SnSi5Ge6 [P2], neutral Si vacancy (site 1 of 3), 24-atom cell, from the pure elements | LDA (remark: doubtful: it includes the strain energy of another functional's geometry) | energy of formation: 2.38 eV
half-Heusler GeIrNb, neutral lithium in an interstitial position, 24-atom cell, from the pure elements | OFR2 (remark: doubtful: it includes the strain energy of another functional's geometry) | energy of formation: 0.31 eV
In4Ga2P3As3 [P-4m2], neutral As vacancy (next to 4 In), 24-atom cell, from the pure elements | PET-OMat-S+D3(BJ) (machine-learned potential) | energy of formation: 1.98 eV
AlN2Sc [P4mm], neutral aluminum vacancy (site 1 of 3), 48-atom cell, from the pure elements | BEEF-vdW (remark: doubtful: it includes the strain energy of another functional's geometry) | energy of formation: 6.23 eV
CuHf5Zn4 [P4/mmm], neutral zinc vacancy (site 2 of 2), 40-atom cell, from the pure elements | r2SCAN | energy of formation: 1.87 eV
BGaP2 [P3m1], neutral gallium vacancy (site 2 of 2), 32-atom cell, from the pure elements | r2SCAN (remark: doubtful) | energy of formation: 2.19 eV
IrRhSr6 [Amm2], neutral strontium vacancy (site 1 of 4), 24-atom cell, from the pure elements | PBEsol | energy of formation: 1.91 eV
CSiTiV [Pmm2], neutral vanadium-on-titanium antisite (12-fold site), 32-atom cell, from the pure elements | LDA (remark: doubtful: it includes the strain energy of another functional's geometry) | energy of formation: 0.54 eV
Co4O8Sr [R-3m], neutral cobalt self-interstitial, 26-atom cell, from the pure elements | r2SCAN | energy of formation: -0.43 eV
Zn7S4Te3 [R3m], neutral Cu interstitial, 42-atom cell, from the pure elements | r2SCAN | energy of formation: 2.49 eV
Cu3Sr5 [Fmmm], neutral copper vacancy (9-fold site), 32-atom cell, Cu-rich | PBEsol (remark: doubtful: it relaxed to a cell whose proportions differ from the given one's by over 8%) | energy of formation: 0.49 eV
Mo5NbW2 [I4/mmm], neutral niobium-on-tungsten antisite, 32-atom cell, from the pure elements | MACE-MPA-0 (machine-learned potential) | energy of formation: -0.30 eV
CrN6Ti4V [C2/m], neutral titanium vacancy (site 2 of 2), 24-atom cell, from the pure elements | HSE06 (remark: doubtful: it includes the strain energy of another functional's geometry) | energy of formation: 3.48 eV
SrPb2F6 [Immm], neutral F vacancy (10-fold site), 36-atom cell, from the pure elements | PBEsol | energy of formation: 5.44 eV
O3-NaS2Ti, neutral titanium vacancy, 28-atom cell, from the pure elements | HSE06 (remark: doubtful: it includes the strain energy of another functional's geometry) | energy of formation: 2.36 eV
AlCo5NbTi [P4/mmm], neutral aluminum-on-cobalt antisite (next to 8 Co and 4 Nb), 32-atom cell, from the pure elements | MACE-MPA-0 (machine-learned potential) | energy of formation: -1.04 eV